Simulation summary

[r²SCAN+U] dipotassium manganate (K₂MnO₄) [Pnma, no. 62]: formation energy = -1.69 eV per atom [measured: formation enthalpy = -1180 kJ/mol, or -1.747 eV/atom (orthorhombic)]